{"compound": "gaseous Pd(allyl)", "system": "name: (allyl)palladium", "method": "ωB97X-D3(BJ)", "stockholder (Hirshfeld) charge on Pd [e]": 0.35, "allyl Hirshfeld charge [e]": -0.35, "Hirshfeld spin on Pd": 0.47, "Hirshfeld spin population on the allyl ligand": 0.53}
{"compound": "gaseous Pd(PF3)2", "system": "name: bis(trifluorophosphine)palladium", "method": "ωB97X-D3(BJ)", "stockholder (Hirshfeld) charge on Pd [e]": 0.18, "Hirshfeld charge on each trifluorophosphine ligand [e]": -0.09}
{"compound": "gaseous Pd(acac)⁻", "system": "singlet, anion of: (acetylacetonato)palladium", "method": "ωB97X-D3(BJ)", "stockholder (Hirshfeld) charge on Pd [e]": -0.10, "q_Hirshfeld(acac) [e]": -0.90}
{"compound": "gaseous Pd(PF3)3⁺", "system": "doublet, cation of: tris(trifluorophosphine)palladium", "method": "ωB97X-D3(BJ)", "stockholder (Hirshfeld) charge on Pd [e]": 0.43, "Hirshfeld charge on each trifluorophosphine ligand [e]": 0.19, "Hirshfeld spin on Pd": 0.64, "lowest Hirshfeld spin population on one trifluorophosphine ligand": 0.11, "highest Hirshfeld spin population on one trifluorophosphine ligand": 0.15}
{"compound": "gaseous Pd(allyl)H⁻", "system": "doublet, anion of: (allyl)hydridopalladium", "method": "ωB97X-D3(BJ)", "stockholder (Hirshfeld) charge on Pd [e]": 0.16, "allyl Hirshfeld charge [e]": -0.76, "Hirshfeld partial charge on the terminal hydrogen bound to the central palladium [e]": -0.40, "Hirshfeld spin on Pd": 0.64, "Hirshfeld spin population on the allyl ligand": 0.32, "Hirshfeld ρs of the terminal H at the central Pd": 0.04}
{"compound": "gaseous Pd(allyl)2⁺", "system": "doublet, cation of: bis(allyl)palladium", "method": "ωB97X-D3(BJ)", "stockholder (Hirshfeld) charge on Pd [e]": 0.61, "Hirshfeld charge on each allyl ligand [e]": 0.20, "Hirshfeld spin on Pd": 0.11, "Hirshfeld spin population on each allyl ligand": 0.45}
{"compound": "gaseous Pd(OAc)⁻", "system": "singlet, rearranged, anion of: (acetato)palladium", "method": "ωB97X-D3(BJ)", "stockholder (Hirshfeld) charge on Pd [e]": -0.10}
{"compound": "gaseous PdI2⁺", "system": "doublet, rearranged, cation of: palladium diiodide", "method": "ωB97X-D3(BJ)", "stockholder (Hirshfeld) charge on Pd [e]": 0.55, "Hirshfeld partial charge on each iodine atom [e]": 0.23, "Hirshfeld spin on Pd": 0.67, "Hirshfeld spin density on each iodine atom": 0.17}
{"compound": "gaseous Pd(allyl)2", "system": "name: bis(allyl)palladium", "method": "ωB97X-D3(BJ)", "stockholder (Hirshfeld) charge on Pd [e]": 0.54, "Hirshfeld charge on each allyl ligand [e]": -0.27}
{"compound": "gaseous PdI2", "system": "name: palladium diiodide", "method": "ωB97X-D3(BJ)", "stockholder (Hirshfeld) charge on Pd [e]": 0.41, "Hirshfeld partial charge on each iodine atom [e]": -0.21}
{"compound": "gaseous PdOBr⁻", "system": "triplet, anion of: bromooxopalladium", "method": "ωB97X-D3(BJ)", "stockholder (Hirshfeld) charge on Pd [e]": 0.20, "stockholder (Hirshfeld) charge on O [e]": -0.53, "stockholder (Hirshfeld) charge on Br [e]": -0.66, "Hirshfeld spin on Pd": 0.91, "Hirshfeld spin on O": 1.01, "Hirshfeld spin on Br": 0.08}
{"compound": "gaseous PdH", "system": "name: palladium monohydride", "method": "ωB97X-D3(BJ)", "stockholder (Hirshfeld) charge on Pd [e]": 0.19, "stockholder (Hirshfeld) charge on H [e]": -0.19, "Hirshfeld spin on Pd": 0.85, "Hirshfeld spin on H": 0.15}
{"compound": "gaseous PdOCl⁻", "system": "triplet, anion of: chlorooxopalladium", "method": "ωB97X-D3(BJ)", "stockholder (Hirshfeld) charge on Pd [e]": 0.19, "stockholder (Hirshfeld) charge on O [e]": -0.54, "stockholder (Hirshfeld) charge on Cl [e]": -0.65, "Hirshfeld spin on Pd": 0.93, "Hirshfeld spin on O": 0.99, "Hirshfeld spin on Cl": 0.08}
{"compound": "gaseous Pd(acac)2⁺", "system": "doublet, cation of: bis(acetylacetonato)palladium", "method": "ωB97X-D3(BJ)", "stockholder (Hirshfeld) charge on Pd [e]": 0.70, "least positive Hirshfeld charge on one acetylacetonato ligand [e]": -0.11, "most positive Hirshfeld charge on one acetylacetonato ligand [e]": 0.41, "Hirshfeld spin on Pd": 0.05, "lowest Hirshfeld spin population on one acetylacetonato ligand": 0.01, "highest Hirshfeld spin population on one acetylacetonato ligand": 0.93}
{"compound": "gaseous PdMe⁺", "system": "singlet, cation of: methylpalladium", "method": "ωB97X-D3(BJ)", "stockholder (Hirshfeld) charge on Pd [e]": 0.84, "net Hirshfeld charge on the Me ligand [e]": 0.16}
{"compound": "gaseous Pd(OH)2⁺", "system": "quartet, cation of: dihydroxopalladium", "method": "ωB97X-D3(BJ)", "stockholder (Hirshfeld) charge on Pd [e]": 0.89, "net Hirshfeld charge per coordinated OH group [e]": 0.06, "Hirshfeld spin on Pd": 1.50, "Hirshfeld spin population per hydroxo ligand": 0.75}
{"compound": "gaseous PdCl⁻", "system": "singlet, anion of: palladium monochloride", "method": "ωB97X-D3(BJ)", "stockholder (Hirshfeld) charge on Pd [e]": -0.26, "stockholder (Hirshfeld) charge on Cl [e]": -0.74}
{"compound": "gaseous Pd(allyl)⁻", "system": "singlet, rearranged, anion of: (allyl)palladium", "method": "ωB97X-D3(BJ)", "stockholder (Hirshfeld) charge on Pd [e]": -0.23}
{"compound": "gaseous Pd(OAc)2", "system": "name: bis(acetato)palladium", "method": "ωB97X-D3(BJ)", "stockholder (Hirshfeld) charge on Pd [e]": 0.66, "Hirshfeld charge on each acetato ligand [e]": -0.33}
{"compound": "gaseous Pd(acac)2", "system": "name: bis(acetylacetonato)palladium", "method": "ωB97X-D3(BJ)", "stockholder (Hirshfeld) charge on Pd [e]": 0.66, "Hirshfeld charge on each acetylacetonato ligand [e]": -0.33}
{"compound": "gaseous PdCl2⁺", "system": "quartet, cation of: palladium dichloride", "method": "ωB97X-D3(BJ)", "stockholder (Hirshfeld) charge on Pd [e]": 0.82, "Hirshfeld partial charge on each chlorine atom [e]": 0.09, "Hirshfeld spin on Pd": 1.42, "Hirshfeld spin density on each chlorine atom": 0.79}
{"compound": "gaseous PdH(acac)", "system": "name: (acetylacetonato)hydridopalladium", "method": "ωB97X-D3(BJ)", "stockholder (Hirshfeld) charge on Pd [e]": 0.53, "Hirshfeld partial charge on the terminal hydrogen bound to the central palladium [e]": -0.14, "q_Hirshfeld(acac) [e]": -0.39}